Relaxed structures from a DFT study of randomly placed Ti atoms on Ru sites in Ru (P63/mmc); 3.1 per 100 lattice sites

They can include metastable forms, forms that only their symmetry keeps from distorting, and reference structures, such as a clean host or a free molecule. Many lattices were held, and may come from another functional. Learned potentials proposed many of the starting structures, and made any amorphous part.

A periodic cell (186 Ru and 6 Ti atoms), relaxed in PBEsol with the lattice free:
192
Lattice="5.3764 -9.3132 -8.4967 10.7524 0 8.4964 -5.3753 -9.3112 8.4953" pbc="T T T"
Ru 5.365 -10.864 -5.332
Ru 4.04 -8.538 -5.311
Ru 6.724 -8.528 -5.332
Ti 6.719 -10.125 -3.256
Ru 2.688 -12.418 -3.194
Ru 5.372 -12.439 -3.185
Ru 4.016 -10.078 -3.183
Ru 9.423 -10.066 -3.158
Ru 2.693 -7.758 -3.203
Ru 5.366 -7.757 -3.208
Ru 8.072 -7.753 -3.202
Ru 4.026 -5.434 -3.189
Ru 2.69 -15.511 -1.07
Ru 1.344 -13.195 -1.063
Ru 4.035 -13.19 -1.055
Ru 6.722 -13.18 -1.072
Ru 2.689 -10.87 -1.061
Ru 10.758 -10.867 -1.078
Ru 1.352 -8.539 -1.084
Ru 4.017 -8.547 -1.068
Ru 9.429 -8.541 -1.053
Ru 12.093 -8.523 -1.051
Ru 2.696 -6.224 -1.06
Ru 5.372 -6.188 -1.066
Ru 8.074 -6.186 -1.058
Ti 1.34 -3.88 -1.057
Ru 4.04 -3.892 -1.077
Ru 5.365 -10.869 -1.042
Ru 8.077 -10.875 -1.029
Ti 6.725 -8.505 -0.991
Ru -0.005 -17.069 1.049
Ru 2.698 -17.068 1.044
Ru 6.729 -5.445 1.042
Ru 5.377 -3.101 1.035
Ru 1.347 -14.745 1.065
Ru 4.032 -14.743 1.061
Ru 6.723 -14.745 1.064
Ru 0.006 -12.416 1.058
Ru 2.69 -12.419 1.063
Ru 5.379 -12.424 1.075
Ru 8.065 -12.424 1.073
Ru 10.744 -12.412 1.074
Ru 1.346 -10.107 1.062
Ru 4.039 -10.088 1.062
Ru 6.72 -10.101 1.082
Ru 9.407 -10.082 1.063
Ru 12.092 -10.089 1.071
Ru 14.783 -10.076 1.062
Ti -0.001 -7.765 1.065
Ru 2.701 -7.757 1.069
Ru 5.362 -7.757 1.09
Ru 8.073 -7.752 1.09
Ru 10.752 -7.764 1.068
Ru 13.443 -7.756 1.06
Ru 1.364 -5.427 1.092
Ru 4.022 -5.43 1.056
Ru 9.407 -5.435 1.058
Ru -0.004 -3.104 1.08
Ru 2.695 -3.105 1.071
Ru 1.341 -0.778 1.068
Ru 4.03 -17.838 3.188
Ru 0.001 -15.512 3.173
Ru 2.688 -15.514 3.171
Ru 5.375 -15.517 3.186
Ru 8.066 -15.52 3.187
Ru -1.341 -13.193 3.173
Ru 1.349 -13.196 3.183
Ru 4.031 -13.193 3.186
Ru 6.721 -13.189 3.18
Ru 9.406 -13.197 3.192
Ru 12.096 -13.193 3.191
Ru 0.001 -10.858 3.187
Ru 2.689 -10.866 3.188
Ru 5.369 -10.868 3.197
Ru 8.074 -10.867 3.198
Ru 10.753 -10.863 3.178
Ru 13.441 -10.866 3.186
Ru 4.029 -8.552 3.2
Ru -1.351 -8.538 3.2
Ru 1.348 -8.537 3.203
Ru 6.718 -8.54 3.174
Ru 9.414 -8.544 3.198
Ru 12.097 -8.54 3.187
Ru -0.007 -6.205 3.218
Ru 2.69 -6.215 3.194
Ru 5.382 -6.205 3.196
Ru 8.063 -6.196 3.21
Ru 10.753 -6.214 3.172
Ru 13.446 -6.207 3.178
Ru -1.354 -3.886 3.195
Ru 1.346 -3.873 3.178
Ru 4.024 -3.897 3.192
Ru 6.731 -3.908 3.156
Ru 9.412 -3.885 3.152
Ru 2.682 -1.564 3.163
Ti 5.391 -1.561 3.191
Ru 5.375 -17.079 5.299
Ru 8.068 -17.066 5.309
Ru 1.346 -14.756 5.306
Ru 4.033 -14.745 5.304
Ru 6.726 -14.739 5.309
Ru 9.411 -14.738 5.31
Ru 12.097 -14.748 5.309
Ru -2.681 -12.416 5.289
Ru 0.001 -12.413 5.299
Ru 2.691 -12.415 5.318
Ru 5.375 -12.419 5.309
Ru 8.065 -12.419 5.312
Ru 10.749 -12.417 5.313
Ru -1.337 -10.094 5.311
Ru 1.339 -10.095 5.316
Ru 4.039 -10.088 5.306
Ru 6.717 -10.095 5.306
Ru 9.412 -10.098 5.303
Ru 12.093 -10.098 5.305
Ru -0.002 -7.766 5.296
Ru 2.691 -7.764 5.322
Ru 5.373 -7.757 5.313
Ru 8.063 -7.762 5.301
Ru 10.753 -7.759 5.327
Ru -2.687 -7.745 5.312
Ru 6.722 -5.453 5.315
Ru -1.353 -5.432 5.316
Ru 1.347 -5.434 5.324
Ru 4.032 -5.432 5.31
Ru 9.409 -5.443 5.308
Ru 12.099 -5.437 5.274
Ru 2.701 -3.123 5.304
Ru 5.353 -3.107 5.343
Ti 8.049 -3.095 5.297
Ru 10.767 -3.089 5.282
Ru 6.71 -0.752 5.339
Ru 9.407 -17.847 7.439
Ru 5.379 -15.518 7.427
Ru 8.072 -15.517 7.43
Ru 10.753 -15.512 7.43
Ru 1.351 -13.19 7.419
Ru 4.03 -13.191 7.431
Ru 6.724 -13.191 7.44
Ru 9.408 -13.192 7.431
Ru -2.692 -10.854 7.422
Ru 0.001 -10.861 7.447
Ru 2.698 -10.866 7.426
Ru 5.378 -10.867 7.438
Ru 8.069 -10.861 7.433
Ru 10.748 -10.861 7.438
Ru -4.033 -8.533 7.437
Ru -1.339 -8.532 7.427
Ru 1.342 -8.526 7.424
Ru 4.033 -8.537 7.436
Ru 6.713 -8.539 7.424
Ru 9.408 -8.543 7.415
Ru -0.003 -6.213 7.439
Ru 2.688 -6.209 7.434
Ru 5.37 -6.211 7.443
Ru 8.072 -6.207 7.435
Ru 10.731 -6.214 7.414
Ru 10.741 -1.534 7.428
Ru 4.026 -3.882 7.455
Ru 6.721 -3.886 7.463
Ru 9.386 -3.893 7.45
Ru 8.069 -1.548 7.458
Ru 5.38 -12.41 9.544
Ru -1.342 -10.081 9.53
Ru 1.346 -10.082 9.534
Ru 4.039 -10.085 9.542
Ru 8.064 -3.1 9.542
Ru 6.726 -14.742 9.552
Ru 9.405 -14.743 9.557
Ru 2.683 -12.412 9.577
Ru 8.065 -12.412 9.555
Ru 6.723 -10.089 9.565
Ru 9.408 -10.105 9.555
Ru 0.001 -7.762 9.555
Ru 2.694 -7.755 9.554
Ru 5.378 -7.763 9.559
Ru 8.047 -7.754 9.556
Ru 4.03 -5.433 9.563
Ru 6.723 -5.438 9.571
Ru 9.394 -5.427 9.561
Ru 6.728 -13.193 11.691
Ru 2.715 -10.859 11.651
Ru 5.374 -10.858 11.676
Ru 8.059 -10.862 11.671
Ru 1.349 -8.514 11.675
Ru 4.031 -8.531 11.677
Ru 6.723 -8.534 11.684
Ru 5.378 -6.206 11.685
Ru 8.068 -6.211 11.67
Ru 4.047 -10.073 13.799
Ru 6.72 -10.093 13.817
Ru 5.372 -7.757 13.802

A periodic cell (186 Ru and 6 Ti atoms), relaxed in PBEsol with the lattice free:
192
Lattice="-8.0625 9.3091 -4.2486 -2.6878 4.6522 12.7417 10.7565 9.3137 -0.0022" pbc="T T T"
Ru -6.72 8.528 -3.186
Ru -5.375 10.859 -3.183
Ru -2.685 10.861 -3.188
Ru -4.026 13.161 -3.186
Ru -1.347 13.195 -3.185
Ru -0.001 15.501 -3.191
Ru 2.687 15.527 -3.188
Ru 1.355 17.856 -3.198
Ru -4.031 5.432 -1.08
Ru -1.345 5.429 -1.064
Ru 1.335 5.425 -1.074
Ru -0.026 7.747 -1.062
Ru -2.684 7.76 -1.074
Ti 2.643 7.781 -1.068
Ru -6.712 10.09 -1.07
Ru -4.036 10.092 -1.073
Ru -1.34 10.083 -1.064
Ru 1.345 10.119 -1.066
Ru 4.027 10.095 -1.062
Ru 6.725 10.086 -1.075
Ru -5.378 12.415 -1.067
Ru -2.683 12.411 -1.058
Ru -0.002 12.416 -1.064
Ru 2.689 12.409 -1.072
Ru 8.074 12.413 -1.087
Ru -1.335 14.741 -1.052
Ru 1.351 14.747 -1.068
Ru 4.033 14.756 -1.085
Ru 0.012 17.06 -1.092
Ru 2.695 17.064 -1.076
Ru -5.371 7.754 -1.045
Ru 5.381 12.416 -1.047
Ru 5.4 6.209 1.049
Ru -6.728 8.528 1.038
Ru -4.034 8.537 1.041
Ru 5.373 10.854 1.032
Ru 4.029 13.195 1.032
Ru 6.728 13.189 1.035
Ru 5.386 15.501 1.045
Ru -0.007 1.55 1.061
Ru -1.343 3.877 1.062
Ru 1.339 3.854 1.065
Ru -2.693 6.206 1.061
Ru -0.018 6.218 1.057
Ru -1.344 8.534 1.062
Ru 1.328 8.545 1.081
Ru 4.039 8.536 1.06
Ru 6.723 8.536 1.083
Ru -8.066 10.858 1.058
Ru -5.372 10.857 1.069
Ru -2.69 10.857 1.058
Ru 0.001 10.862 1.062
Ru 2.692 10.852 1.063
Ru 8.07 10.865 1.053
Ru -6.715 13.178 1.077
Ru -4.036 13.174 1.077
Ru -1.342 13.19 1.06
Ru 1.345 13.193 1.062
Ru -2.68 15.504 1.065
Ru 0.006 15.497 1.06
Ru 2.695 15.523 1.058
Ti -1.343 17.841 1.059
Ru 1.36 17.854 1.053
Ti 2.689 6.156 1.151
Ru 0 3.1 3.192
Ru -4.01 5.437 3.188
Ru -1.34 5.434 3.189
Ru 1.335 5.42 3.214
Ru 4.043 5.415 3.216
Ru -2.669 7.749 3.186
Ru 0.003 7.75 3.189
Ti -5.374 7.763 3.184
Ru 2.69 7.766 3.204
Ru 5.37 7.752 3.166
Ru -6.717 10.105 3.184
Ru -4.029 10.105 3.186
Ru -1.346 10.082 3.181
Ru 1.351 10.098 3.198
Ru 4.025 10.075 3.202
Ru 6.745 10.081 3.152
Ru 9.402 10.086 3.189
Ru -8.064 12.41 3.192
Ru -5.375 12.411 3.184
Ru -2.679 12.409 3.187
Ru 0.004 12.42 3.189
Ru 2.679 12.405 3.178
Ti 5.385 12.412 3.177
Ru 8.085 12.406 3.177
Ru -4.026 14.743 3.187
Ru -1.347 14.744 3.18
Ru 1.35 14.74 3.185
Ru 4.017 14.752 3.182
Ru -2.685 17.061 3.203
Ru 0.013 17.076 3.197
Ru 2.68 17.064 3.185
Ru 1.348 19.392 3.171
Ru -1.347 3.879 5.318
Ru -2.688 6.213 5.305
Ru -0.008 6.209 5.326
Ru 2.686 6.203 5.3
Ru -4.024 8.538 5.331
Ru -1.34 8.531 5.31
Ru 1.34 8.532 5.321
Ru 4.025 8.534 5.32
Ru -8.065 10.859 5.308
Ru -5.373 10.855 5.303
Ru -2.683 10.86 5.314
Ru 0.001 10.859 5.302
Ru 2.695 10.852 5.287
Ru 5.36 10.869 5.334
Ru 8.079 10.877 5.302
Ru -9.407 13.19 5.314
Ru -6.717 13.186 5.308
Ru -4.034 13.188 5.307
Ru -1.344 13.199 5.295
Ru 1.346 13.188 5.322
Ru 4.038 13.204 5.321
Ru 6.734 13.193 5.328
Ru -5.372 15.51 5.301
Ru -2.686 15.513 5.32
Ru -0.01 15.516 5.303
Ru 2.707 15.523 5.286
Ru 5.381 15.51 5.323
Ru -4.029 17.845 5.321
Ru -1.34 17.843 5.291
Ru 1.349 17.855 5.313
Ru 4.036 17.851 5.32
Ru 0.017 20.172 5.308
Ru -1.343 5.432 7.437
Ru 1.344 5.433 7.437
Ru -5.374 7.757 7.41
Ru -2.683 7.755 7.443
Ru 0.004 7.756 7.439
Ru 2.692 7.756 7.432
Ru -6.711 10.094 7.434
Ru -4.031 10.092 7.44
Ru -1.346 10.087 7.419
Ru 1.35 10.094 7.43
Ru 4.041 10.082 7.437
Ru -8.06 12.415 7.44
Ru -5.378 12.411 7.427
Ru -2.691 12.407 7.416
Ru -0.008 12.407 7.411
Ru 2.703 12.399 7.411
Ru 5.383 12.42 7.41
Ru 8.077 12.415 7.447
Ru -6.713 14.736 7.432
Ru -4.031 14.74 7.431
Ru -1.332 14.745 7.422
Ru 4.03 14.75 7.447
Ru 1.355 14.761 7.397
Ru -5.374 17.065 7.428
Ru -2.678 17.068 7.431
Ru 0.006 17.069 7.421
Ru 2.694 17.07 7.442
Ru -1.33 19.398 7.429
Ru 1.348 19.401 7.423
Ru 0.01 21.727 7.427
Ru 6.728 10.097 7.462
Ru 6.737 14.749 7.451
Ru -1.339 8.531 9.549
Ru 0.009 10.848 9.539
Ru 2.692 10.841 9.546
Ru -4.031 13.191 9.546
Ru -1.359 13.202 9.53
Ti 1.387 13.214 9.46
Ru -2.685 15.513 9.549
Ru 2.711 15.537 9.546
Ru -1.335 17.844 9.546
Ru 4.039 17.849 9.546
Ru -2.681 6.21 9.555
Ru 0.001 6.202 9.565
Ru -4.029 8.534 9.553
Ru 1.343 8.528 9.55
Ru -8.062 10.862 9.555
Ru -5.381 10.859 9.552
Ru -2.674 10.868 9.557
Ru 5.371 10.867 9.562
Ru -6.719 13.183 9.555
Ru 4.061 13.195 9.564
Ru 6.724 13.189 9.557
Ru -0.014 15.529 9.561
Ru 5.384 15.519 9.551
Ru 1.344 17.844 9.553
Ru -1.344 5.428 11.683
Ru -2.685 7.755 11.679
Ru 0.003 7.766 11.683
Ru 1.362 10.079 11.658
Ru 4.04 10.087 11.681
Ru 2.703 12.4 11.697
Ru 5.383 12.412 11.675
Ru 6.729 14.745 11.687

A periodic cell (186 Ru and 6 Ti atoms), relaxed in PBEsol with the lattice free:
192
Lattice="1.3459 -2.3296 12.7338 -12.1037 -6.9861 -0.0004 6.7193 -11.6348 -4.241" pbc="T T T"
Ru -5.382 -17.066 -3.212
Ru -2.692 -17.062 -3.176
Ru -4.033 -14.74 -3.174
Ru -1.36 -14.738 -3.189
Ru 1.345 -14.739 -3.156
Ru -0.014 -12.413 -3.207
Ru 2.683 -12.407 -3.209
Ru 5.378 -12.417 -3.196
Ru 4.026 -10.084 -3.148
Ru -4.036 -17.846 -1.061
Ru -5.386 -15.516 -1.055
Ru -2.697 -15.512 -1.064
Ru -0.011 -15.523 -1.079
Ru -6.728 -13.186 -1.063
Ru -4.037 -13.189 -1.059
Ru -1.34 -13.19 -1.053
Ru 1.311 -13.18 -1.088
Ru -8.065 -10.865 -1.057
Ru -5.382 -10.862 -1.069
Ru -0.006 -10.861 -1.066
Ru -2.696 -10.85 -1.063
Ru 2.664 -10.838 -1.097
Ru 5.393 -10.838 -1.079
Ru -6.729 -8.538 -1.073
Ru -4.04 -8.542 -1.075
Ru -1.336 -8.537 -1.086
Ru 1.352 -8.535 -1.057
Ru 4.038 -8.523 -1.081
Ru -2.687 -6.19 -1.084
Ru 0 -6.208 -1.061
Ru 2.688 -6.198 -1.062
Ru 1.347 -3.875 -1.059
Ti 4.015 -13.176 -1.042
Ru -5.374 -17.058 1.049
Ru -4.039 -10.102 1.047
Ru -5.396 -7.755 1.048
Ti -2.664 -7.742 0.988
Ru -4.057 -5.43 1.047
Ru -2.685 -3.107 1.035
Ru -2.689 -17.071 1.058
Ru -6.716 -14.734 1.063
Ru -4.04 -14.745 1.066
Ru -1.363 -14.737 1.063
Ti 1.36 -14.723 1.057
Ru -8.072 -12.419 1.062
Ru -5.39 -12.417 1.064
Ru -2.697 -12.415 1.06
Ru -0.024 -12.396 1.063
Ru 2.689 -12.417 1.093
Ru 5.392 -12.431 1.09
Ru -9.415 -10.085 1.06
Ru -6.72 -10.08 1.065
Ru -1.349 -10.11 1.068
Ru 1.319 -10.075 1.064
Ti 4.023 -10.116 1.063
Ru -10.759 -7.773 1.073
Ru -8.071 -7.764 1.056
Ru 0.018 -7.746 1.059
Ru 2.674 -7.747 1.058
Ru -6.724 -5.441 1.05
Ru -1.327 -5.416 1.054
Ru 1.344 -5.432 1.064
Ru -0.001 -3.099 1.059
Ru -4.035 -17.841 3.174
Ru -1.351 -17.847 3.2
Ru -5.39 -15.521 3.182
Ru -2.693 -15.519 3.184
Ru -0.011 -15.518 3.205
Ru 2.686 -15.518 3.204
Ru -6.728 -13.193 3.189
Ru -4.036 -13.193 3.186
Ru -1.344 -13.192 3.183
Ru 1.335 -13.184 3.216
Ru 4.028 -13.184 3.152
Ru 6.724 -13.196 3.18
Ru -8.066 -10.868 3.182
Ru -5.396 -10.877 3.184
Ru -2.675 -10.873 3.182
Ru -0.004 -10.86 3.196
Ru 2.682 -10.861 3.219
Ru 5.386 -10.863 3.216
Ru -9.415 -8.536 3.187
Ru -6.747 -8.544 3.185
Ru -1.334 -8.547 3.2
Ru 1.349 -8.531 3.185
Ru 4.035 -8.523 3.202
Ru -8.064 -6.211 3.186
Ru -5.38 -6.176 3.186
Ru -2.688 -6.197 3.198
Ru -0.011 -6.211 3.177
Ru 2.693 -6.208 3.187
Ru -4.045 -3.9 3.159
Ru -1.329 -3.896 3.185
Ru 1.349 -3.876 3.189
Ru 0.023 -1.559 3.178
Ti -4.067 -8.555 3.257
Ti -4.039 -19.398 5.308
Ru -5.397 -17.054 5.317
Ru -2.681 -17.056 5.316
Ru -0.008 -17.074 5.319
Ru -6.722 -14.746 5.316
Ru -4.042 -14.746 5.31
Ru -1.357 -14.74 5.318
Ru 1.336 -14.742 5.287
Ru 4.035 -14.738 5.309
Ru -8.073 -12.423 5.306
Ru -5.386 -12.417 5.313
Ru -2.693 -12.414 5.308
Ru -0.015 -12.418 5.321
Ru 2.689 -12.422 5.319
Ru 5.351 -12.414 5.327
Ru -9.416 -10.097 5.298
Ru -6.723 -10.093 5.302
Ru -4.04 -10.109 5.329
Ru -1.361 -10.087 5.317
Ru 1.331 -10.076 5.322
Ru 4.03 -10.086 5.289
Ru -10.759 -7.767 5.329
Ru -8.067 -7.758 5.306
Ru -5.398 -7.759 5.332
Ru -2.682 -7.757 5.32
Ru 0.007 -7.757 5.318
Ru 2.68 -7.758 5.317
Ru -6.733 -5.452 5.312
Ru -4.036 -5.461 5.313
Ru -1.339 -5.439 5.317
Ru 1.342 -5.434 5.307
Ru -2.657 -3.116 5.332
Ru -0.002 -3.107 5.287
Ru -1.354 -17.85 7.428
Ru -5.382 -15.514 7.428
Ru -2.693 -15.515 7.437
Ru -0.003 -15.52 7.433
Ru 2.684 -15.518 7.422
Ru -6.724 -13.19 7.433
Ru -4.037 -13.193 7.428
Ru -1.345 -13.189 7.428
Ru 1.341 -13.193 7.425
Ru 4.031 -13.182 7.409
Ru 6.714 -13.186 7.446
Ru -8.065 -10.867 7.426
Ru -5.389 -10.867 7.438
Ru -2.681 -10.865 7.446
Ru -0.003 -10.861 7.435
Ru 2.693 -10.861 7.43
Ru 5.381 -10.866 7.43
Ru -9.406 -8.546 7.415
Ru -6.725 -8.545 7.436
Ru -4.03 -8.536 7.417
Ru -1.338 -8.542 7.439
Ru 1.35 -8.535 7.429
Ru 4.035 -8.529 7.426
Ru -5.376 -6.196 7.435
Ru -2.693 -6.202 7.436
Ru 0.002 -6.206 7.418
Ru 2.691 -6.206 7.433
Ru 1.35 -3.876 7.43
Ru -4.034 -17.838 7.453
Ru -1.336 -3.885 7.451
Ru -4.038 -14.749 9.549
Ru -2.69 -12.426 9.545
Ru -0.01 -12.424 9.54
Ru 2.675 -12.407 9.539
Ru -6.73 -10.09 9.547
Ru -4.039 -10.085 9.541
Ru 1.348 -10.078 9.543
Ru 4.027 -10.083 9.53
Ru -5.379 -7.763 9.549
Ru -2.703 -7.763 9.533
Ru 0.009 -7.762 9.542
Ru -0.003 -3.129 9.546
Ru -5.384 -17.071 9.554
Ru -6.729 -14.742 9.555
Ru -1.35 -14.745 9.559
Ru -8.066 -12.419 9.551
Ru -5.379 -12.424 9.559
Ru -9.41 -10.113 9.55
Ru -1.35 -10.087 9.563
Ru -8.054 -7.757 9.554
Ru 2.686 -7.764 9.553
Ru -4.038 -5.443 9.569
Ru -1.348 -5.436 9.553
Ru 1.345 -5.431 9.551
Ru -8.066 -10.868 11.67
Ru -9.402 -8.546 11.688
Ru -6.719 -8.542 11.674
Ru -4.023 -8.536 11.67
Ru -5.375 -6.206 11.673
Ru -2.697 -6.209 11.669
Ru 0.014 -6.203 11.657
Ru -1.341 -3.881 11.699
Ru 1.356 -3.876 11.656
